Relaxed structures from a DFT study of In on Ga's site at the P core of the 90° Shockley partial in GaP (F-43m)

They can include metastable forms and reference structures, such as a clean host or a free molecule. Learned potentials proposed many of the starting structures, and made any amorphous part.

The defect in the dipole's cell (Ga287InP288), relaxed in r2SCAN:
576
Lattice="18.8726 -18.9398 0.0166 21.1277 18.9398 -0.0294 0 0 15.4207" pbc="T T T"
Ga 21.845 -15.377 0.012
P 15.069 -13.014 0.01
P 21.748 -13.015 0.007
Ga 17.304 -12.222 0.012
P 17.276 -9.856 0.007
P 10.559 -9.845 0.022
Ga 19.508 -9.071 0.006
P 19.547 -6.706 0.005
P 26.161 -6.719 0
Ga 28.378 -5.965 0.021
Ga 8.265 -5.869 0.016
Ga 21.775 -5.916 0.001
P 34.847 -3.669 0.007
P 28.445 -3.594 0.016
P 8.176 -3.51 0.013
P 21.9 -3.55 -0.002
Ga 3.656 -2.751 0.014
Ga 17.499 -2.755 -0.002
P 17.836 -0.406 -0.002
Ga 1.052 0.4 0.018
Ga 7.592 0.393 0.048
P 34.063 2.705 0
P 20.337 2.759 -0.006
Ga 16.005 3.604 -0.002
Ga 22.574 3.564 -0.01
Ga 36.297 3.56 -0.012
P 16.074 5.946 0.005
P 22.683 5.924 -0.004
P 29.419 5.908 0.044
Ga 18.279 6.717 -0.002
Ga 24.921 6.71 0.001
Ga 31.675 6.704 0.003
P 11.669 9.046 -0.01
P 18.298 9.069 0.004
P 24.956 9.076 -0.001
Ga 13.878 9.806 0.026
Ga 20.506 9.866 -0.005
Ga 27.189 9.877 0.01
P 20.466 12.227 -0.007
P 27.164 12.244 -0.006
Ga 16.056 12.926 0.001
Ga 22.68 13.022 -0.011
P 22.568 15.382 -0.02
Ga 18.132 16.143 -0.014
P 3.298 -0.398 0.068
Ga 29.389 3.53 0.101
P 13.854 12.153 0.069
Ga 13.389 0.586 0.231
Ga 30.672 -2.916 0.252
P 31.287 -0.647 0.891
Ga 11.164 0.584 1.291
P 33.372 -0.623 1.683
P 11.774 -3.424 1.787
P 10.553 2.829 1.823
P 16.318 -16.171 1.937
Ga 18.539 -15.369 1.94
P 18.427 -13.011 1.936
P 25.04 -12.982 1.913
Ga 13.912 -12.25 1.94
Ga 20.646 -12.224 1.934
P 13.909 -9.863 1.933
P 20.614 -9.863 1.931
P 27.218 -9.863 1.915
Ga 16.156 -9.067 1.937
Ga 22.828 -9.07 1.93
Ga 29.439 -9.146 1.929
P 29.433 -6.811 1.936
P 16.197 -6.695 1.939
P 22.859 -6.711 1.927
P 9.451 -6.622 1.939
Ga 18.445 -5.914 1.933
Ga 25.076 -5.938 1.925
Ga 11.712 -5.809 1.873
P 25.171 -3.574 1.919
P 4.825 -3.523 1.949
P 18.574 -3.549 1.936
Ga 27.385 -2.821 1.935
Ga 14.126 -2.696 1.902
Ga 20.821 -2.749 1.922
P 27.716 -0.459 1.861
P 21.148 -0.395 1.902
Ga 16.835 0.395 1.949
Ga 23.41 0.407 1.85
Ga 37.767 0.411 1.907
P 4.07 2.765 1.921
P 17.043 2.758 1.925
P 23.696 2.761 1.907
Ga 32.831 3.435 1.934
Ga 25.973 3.528 1.916
Ga 6.241 3.61 1.889
Ga 19.255 3.555 1.924
Ga 12.716 3.667 1.897
P 32.79 5.841 1.919
P 19.361 5.915 1.926
P 26.052 5.904 1.923
P 12.764 5.994 1.924
Ga 8.368 6.737 1.873
Ga 14.979 6.711 1.932
Ga 21.579 6.717 1.924
P 14.986 9.054 1.95
P 21.614 9.08 1.925
P 28.331 9.087 1.942
Ga 17.19 9.835 1.935
Ga 23.839 9.877 1.925
P 17.154 12.187 1.939
P 23.812 12.243 1.92
Ga 19.349 12.997 1.924
Ga 26.04 13.053 1.924
P 19.239 15.357 1.914
Ga 21.43 16.169 1.908
P 21.115 18.53 1.912
Ga 9.44 -9.015 1.954
Ga 31.635 -6.081 2.048
Ga 33.769 -2.95 1.951
Ga 7.059 -2.679 1.979
P 14.638 -0.382 1.975
Ga 4.448 0.409 1.979
Ga 28.301 6.702 1.973
P 6.734 -0.325 2.099
P 30.479 2.666 2.061
P 31.604 -3.747 2.192
Ga 29.854 0.377 2.428
P 11.317 -0.348 3.519
Ga 26.599 0.386 3.738
Ga 34.316 0.381 3.734
Ga 26.117 -9.115 3.847
P 12.815 -6.629 3.833
P 21.895 -3.556 3.847
Ga 24.119 -2.767 3.842
Ga 10.758 -2.639 3.768
P 24.392 -0.408 3.814
P 36.607 -0.418 3.772
Ga 1.077 0.405 3.846
P 34.048 2.733 3.839
P 13.743 2.763 3.812
P 20.348 2.759 3.847
P 7.281 2.889 3.837
Ga 15.951 3.541 3.847
Ga 22.587 3.559 3.838
Ga 36.297 3.553 3.828
Ga 9.479 3.655 3.768
P 22.694 5.926 3.846
P 9.466 5.994 3.794
Ga 11.672 6.739 3.849
Ga 24.933 6.72 3.847
P 24.976 9.095 3.848
P 27.219 12.302 3.848
Ga 22.671 13.013 3.846
P 22.555 15.372 3.837
Ga 18.131 16.165 3.834
P 19.647 -16.174 3.866
Ga 21.854 -15.377 3.868
P 15.066 -13.023 3.862
P 21.744 -13.02 3.861
Ga 17.302 -12.228 3.862
Ga 23.949 -12.23 3.854
P 10.559 -9.86 3.873
P 17.278 -9.864 3.86
P 23.909 -9.877 3.855
Ga 19.509 -9.076 3.858
Ga 12.794 -9.021 3.853
P 26.119 -6.773 3.853
P 19.549 -6.714 3.856
Ga 28.339 -6.093 3.862
Ga 15.083 -5.871 3.864
Ga 21.774 -5.918 3.853
Ga 8.338 -5.763 3.873
P 28.331 -3.77 3.851
P 34.852 -3.637 3.895
P 15.181 -3.502 3.872
P 8.359 -3.352 3.874
Ga 3.636 -2.76 3.866
Ga 17.473 -2.739 3.861
P 3.302 -0.402 3.865
P 17.829 -0.392 3.91
Ga 13.528 0.385 3.885
Ga 20.082 0.402 3.859
P 27.072 2.718 3.867
P 16.046 5.901 3.858
P 29.422 5.87 3.918
Ga 18.257 6.688 3.853
Ga 31.677 6.683 3.855
P 18.287 9.046 3.858
P 11.666 9.075 3.857
Ga 13.888 9.789 3.889
Ga 20.495 9.853 3.853
Ga 27.214 9.917 3.861
P 13.875 12.124 3.935
P 20.459 12.214 3.851
Ga 16.055 12.946 3.874
Ga 29.396 3.481 3.983
Ga 30.447 -2.928 4.107
Ga 7.729 0.582 4.097
P 29.866 -0.617 4.671
Ga 9.948 0.577 5.161
P 27.787 -0.607 5.514
P 33.421 -0.469 5.7
Ga 37.734 0.4 5.708
P 10.521 2.822 5.679
Ga 12.723 3.572 5.747
Ga 8.372 6.73 5.737
P 21.121 18.541 5.738
P 16.299 -16.178 5.787
Ga 18.526 -15.38 5.792
P 18.418 -13.019 5.792
P 25.039 -12.981 5.795
Ga 13.946 -12.212 5.79
Ga 20.639 -12.232 5.79
P 20.605 -9.87 5.788
P 27.221 -9.864 5.775
P 13.925 -9.839 5.778
Ga 16.168 -9.059 5.785
Ga 22.82 -9.08 5.781
Ga 29.436 -9.124 5.802
Ga 9.439 -9.023 5.8
P 29.431 -6.785 5.81
P 16.208 -6.695 5.779
P 22.845 -6.724 5.782
P 9.45 -6.629 5.797
Ga 25.061 -5.966 5.781
Ga 18.453 -5.914 5.782
Ga 11.708 -5.814 5.779
P 18.582 -3.554 5.777
P 25.132 -3.612 5.779
P 4.802 -3.548 5.786
P 11.761 -3.424 5.777
Ga 27.34 -2.918 5.761
Ga 20.827 -2.754 5.776
Ga 33.734 -2.836 5.797
Ga 7.022 -2.693 5.783
Ga 14.084 -2.677 5.821
P 21.151 -0.402 5.78
Ga 4.296 0.401 5.821
Ga 16.681 0.402 5.83
Ga 23.377 0.418 5.757
P 4.064 2.769 5.783
P 17.022 2.754 5.78
P 23.678 2.77 5.773
Ga 19.248 3.543 5.772
Ga 32.919 3.544 5.804
Ga 6.244 3.611 5.787
Ga 25.94 3.557 5.768
P 12.752 5.927 5.762
P 19.357 5.907 5.779
P 26.041 5.922 5.781
P 32.84 5.912 5.781
Ga 14.963 6.685 5.79
Ga 21.577 6.706 5.773
Ga 28.293 6.71 5.818
P 14.982 9.032 5.812
P 21.611 9.069 5.777
P 28.327 9.091 5.792
Ga 17.188 9.819 5.787
Ga 23.836 9.865 5.775
P 17.16 12.172 5.79
P 23.804 12.228 5.771
Ga 19.349 13.003 5.777
Ga 26.029 13.036 5.769
P 19.238 15.367 5.765
Ga 21.432 16.177 5.764
Ga 31.638 -6.052 5.868
P 6.483 -0.38 5.856
P 14.387 -0.325 5.94
P 30.683 2.707 5.924
P 31.607 -3.709 5.954
Ga 31.284 0.411 6.24
P 9.796 -0.372 7.37
Ga 10.404 -2.663 7.615
P 24.53 -0.406 7.623
Ga 26.826 0.393 7.568
Ga 34.533 0.37 7.582
Ga 9.494 3.625 7.623
P 19.639 -16.175 7.721
Ga 21.846 -15.377 7.723
P 15.07 -13.012 7.721
P 21.748 -13.014 7.718
Ga 17.304 -12.22 7.722
Ga 23.945 -12.191 7.71
P 10.558 -9.853 7.73
P 17.276 -9.855 7.718
P 23.921 -9.84 7.71
Ga 19.507 -9.071 7.716
Ga 26.138 -9.075 7.701
Ga 12.802 -9.046 7.709
P 12.842 -6.669 7.687
P 19.545 -6.707 7.715
P 26.159 -6.72 7.711
Ga 28.376 -5.968 7.731
Ga 8.265 -5.869 7.725
Ga 15.102 -5.899 7.71
Ga 21.773 -5.917 7.711
P 34.834 -3.651 7.71
P 21.895 -3.551 7.708
P 28.439 -3.598 7.725
P 8.177 -3.51 7.723
P 15.229 -3.539 7.705
Ga 17.498 -2.756 7.708
Ga 24.123 -2.756 7.7
Ga 3.659 -2.75 7.725
P 17.833 -0.408 7.707
P 36.739 -0.423 7.664
Ga 1.058 0.401 7.726
Ga 20.061 0.403 7.689
P 27.104 2.739 7.669
P 34.076 2.714 7.716
P 7.333 2.776 7.693
P 20.334 2.758 7.703
P 13.813 2.884 7.701
Ga 16.005 3.603 7.709
Ga 22.571 3.564 7.698
Ga 36.304 3.565 7.7
P 16.075 5.945 7.717
P 22.682 5.924 7.705
P 29.426 5.874 7.74
P 9.462 5.966 7.659
Ga 11.674 6.706 7.688
Ga 18.28 6.715 7.708
Ga 24.919 6.711 7.708
Ga 31.674 6.694 7.709
P 11.669 9.045 7.699
P 18.3 9.067 7.715
P 24.955 9.077 7.707
Ga 13.878 9.804 7.738
Ga 20.507 9.865 7.706
Ga 27.188 9.879 7.716
P 20.468 12.225 7.703
P 27.164 12.245 7.703
Ga 16.05 12.938 7.708
Ga 22.681 13.022 7.7
P 22.571 15.382 7.691
Ga 18.125 16.148 7.694
P 3.302 -0.397 7.778
Ga 7.594 0.393 7.759
Ga 29.408 3.484 7.791
P 13.854 12.151 7.781
Ga 30.659 -2.898 7.936
Ga 13.389 0.586 7.941
P 31.261 -0.602 8.461
Ga 11.165 0.584 9.002
P 33.326 -0.602 9.364
P 11.775 -3.424 9.497
P 10.553 2.829 9.534
P 16.321 -16.17 9.647
P 18.427 -13.011 9.646
P 25.04 -12.982 9.623
Ga 20.646 -12.224 9.644
P 13.909 -9.863 9.643
P 20.613 -9.864 9.641
P 27.218 -9.864 9.625
Ga 16.155 -9.067 9.647
Ga 22.827 -9.071 9.64
Ga 29.439 -9.147 9.638
P 29.432 -6.812 9.645
P 16.196 -6.695 9.65
P 22.857 -6.713 9.637
P 9.451 -6.622 9.648
Ga 18.444 -5.914 9.644
Ga 25.073 -5.941 9.635
Ga 11.713 -5.809 9.583
P 25.165 -3.577 9.628
P 18.572 -3.549 9.647
Ga 33.751 -2.926 9.65
Ga 27.377 -2.824 9.644
Ga 14.126 -2.696 9.613
Ga 20.818 -2.75 9.632
P 27.681 -0.46 9.553
P 21.138 -0.396 9.612
Ga 23.396 0.408 9.559
Ga 37.767 0.413 9.599
P 4.07 2.765 9.632
P 17.043 2.757 9.636
P 23.691 2.761 9.614
Ga 32.83 3.435 9.643
Ga 25.967 3.532 9.619
Ga 6.241 3.61 9.599
Ga 19.256 3.553 9.635
Ga 12.716 3.667 9.607
P 32.79 5.841 9.63
P 19.362 5.914 9.637
P 26.051 5.906 9.629
P 12.764 5.994 9.635
Ga 8.368 6.737 9.583
Ga 14.979 6.712 9.644
Ga 21.579 6.716 9.635
P 21.615 9.079 9.635
P 28.331 9.086 9.642
Ga 17.19 9.835 9.642
Ga 23.839 9.877 9.635
P 17.154 12.188 9.641
P 23.812 12.242 9.63
Ga 19.349 12.998 9.631
Ga 26.041 13.053 9.634
P 19.238 15.358 9.618
Ga 21.43 16.169 9.615
P 21.114 18.53 9.613
Ga 18.54 -15.369 9.651
Ga 13.912 -12.25 9.65
Ga 9.439 -9.015 9.659
P 4.826 -3.524 9.66
Ga 7.059 -2.679 9.69
P 14.639 -0.382 9.686
Ga 4.449 0.409 9.69
Ga 16.835 0.394 9.661
Ga 28.301 6.701 9.663
P 14.986 9.055 9.662
Ga 31.629 -6.066 9.751
P 6.735 -0.325 9.809
P 30.475 2.663 9.77
P 31.588 -3.728 9.881
Ga 29.828 0.371 10.053
P 11.317 -0.348 11.23
Ga 26.581 0.39 11.436
Ga 34.331 0.384 11.429
P 12.816 -6.626 11.543
Ga 10.758 -2.639 11.478
P 24.38 -0.407 11.52
P 36.619 -0.416 11.463
P 13.744 2.763 11.523
P 7.281 2.889 11.548
Ga 22.587 3.559 11.549
Ga 36.295 3.552 11.538
Ga 9.479 3.655 11.479
P 9.466 5.994 11.505
P 22.553 15.372 11.545
Ga 18.13 16.164 11.537
P 19.646 -16.175 11.576
Ga 21.853 -15.378 11.579
P 15.066 -13.022 11.573
P 21.743 -13.021 11.572
Ga 17.302 -12.228 11.572
Ga 23.948 -12.232 11.565
P 10.559 -9.853 11.581
P 17.278 -9.864 11.57
P 23.906 -9.88 11.565
Ga 19.509 -9.077 11.568
Ga 26.114 -9.119 11.557
Ga 12.795 -9.017 11.563
P 26.113 -6.779 11.563
P 19.549 -6.714 11.566
Ga 28.333 -6.103 11.571
Ga 15.084 -5.87 11.575
Ga 21.773 -5.918 11.563
Ga 8.338 -5.763 11.582
P 28.323 -3.784 11.556
P 21.894 -3.557 11.558
P 34.852 -3.641 11.582
P 15.182 -3.501 11.583
P 8.36 -3.352 11.585
Ga 3.635 -2.761 11.576
Ga 24.117 -2.767 11.552
Ga 17.473 -2.739 11.573
P 3.3 -0.403 11.573
P 17.83 -0.392 11.622
Ga 1.073 0.404 11.552
Ga 13.529 0.386 11.596
Ga 20.083 0.402 11.573
P 27.06 2.724 11.57
P 34.042 2.734 11.551
P 20.349 2.759 11.558
Ga 15.951 3.541 11.558
P 16.046 5.902 11.569
P 22.696 5.926 11.556
P 29.414 5.898 11.613
Ga 11.672 6.741 11.559
Ga 18.258 6.689 11.563
Ga 24.934 6.72 11.556
Ga 31.676 6.693 11.561
P 18.287 9.047 11.566
P 11.665 9.076 11.567
P 24.976 9.095 11.558
Ga 13.885 9.8 11.598
Ga 20.495 9.853 11.563
Ga 27.215 9.914 11.566
P 13.869 12.138 11.64
P 20.459 12.214 11.559
P 27.219 12.3 11.557
Ga 16.054 12.945 11.573
Ga 22.671 13.013 11.555
Ga 29.368 3.52 11.66
Ga 30.439 -2.939 11.803
Ga 7.728 0.582 11.808
P 29.827 -0.642 12.272
Ga 9.947 0.577 12.872
P 27.777 -0.616 13.193
P 33.536 -0.52 13.405
Ga 37.733 0.398 13.415
P 10.521 2.823 13.389
Ga 8.372 6.731 13.448
P 21.121 18.54 13.446
P 16.296 -16.18 13.497
Ga 18.524 -15.381 13.502
P 18.417 -13.02 13.502
P 25.039 -12.981 13.505
Ga 13.955 -12.198 13.5
Ga 20.638 -12.233 13.501
P 20.605 -9.871 13.498
P 27.221 -9.863 13.485
P 13.93 -9.829 13.489
Ga 16.173 -9.054 13.496
Ga 22.819 -9.081 13.491
Ga 29.436 -9.122 13.513
Ga 9.44 -9.02 13.51
P 29.432 -6.783 13.521
P 16.211 -6.69 13.49
P 22.845 -6.725 13.493
P 9.45 -6.627 13.508
Ga 25.06 -5.968 13.491
Ga 18.455 -5.912 13.493
Ga 11.709 -5.812 13.49
P 18.585 -3.553 13.489
P 25.132 -3.614 13.489
P 4.801 -3.55 13.496
P 11.762 -3.422 13.488
Ga 27.341 -2.924 13.466
Ga 33.763 -2.87 13.505
Ga 20.829 -2.753 13.488
Ga 7.02 -2.694 13.494
Ga 14.085 -2.675 13.532
P 21.157 -0.401 13.494
Ga 4.293 0.4 13.532
Ga 16.683 0.402 13.542
Ga 23.385 0.418 13.473
P 4.064 2.768 13.494
P 17.024 2.755 13.491
P 23.679 2.77 13.485
Ga 19.25 3.544 13.483
Ga 6.244 3.611 13.497
Ga 12.723 3.573 13.457
Ga 25.94 3.559 13.478
Ga 32.921 3.581 13.51
P 12.752 5.929 13.473
P 19.358 5.908 13.489
P 26.041 5.924 13.492
P 32.849 5.941 13.49
Ga 14.962 6.688 13.498
Ga 21.578 6.707 13.484
Ga 28.29 6.719 13.528
P 14.98 9.037 13.519
P 21.612 9.07 13.488
P 28.327 9.098 13.502
Ga 17.187 9.821 13.494
Ga 23.837 9.865 13.486
P 17.158 12.172 13.494
P 23.804 12.228 13.481
Ga 19.348 13.003 13.485
Ga 26.029 13.033 13.479
P 19.236 15.367 13.471
Ga 21.43 16.176 13.472
Ga 31.636 -6.038 13.579
P 6.48 -0.38 13.566
P 30.638 2.87 13.613
P 31.61 -3.69 13.664
P 14.388 -0.325 13.651
In 31.282 0.464 13.99
P 9.795 -0.372 15.08
Ga 10.403 -2.663 15.326
P 24.552 -0.406 15.336
Ga 26.86 0.39 15.282
Ga 34.563 0.358 15.306
Ga 9.494 3.625 15.333
P 19.638 -16.176 15.432
Ga 23.945 -12.191 15.421
P 23.921 -9.84 15.42
Ga 26.138 -9.075 15.412
Ga 12.804 -9.042 15.421
P 12.844 -6.666 15.398
Ga 15.104 -5.897 15.421
P 15.23 -3.538 15.415
Ga 24.13 -2.755 15.411
P 36.764 -0.426 15.386
Ga 20.065 0.403 15.402
P 27.105 2.742 15.381
P 7.333 2.776 15.403
P 13.813 2.885 15.411
P 9.462 5.967 15.369
Ga 11.673 6.707 15.398
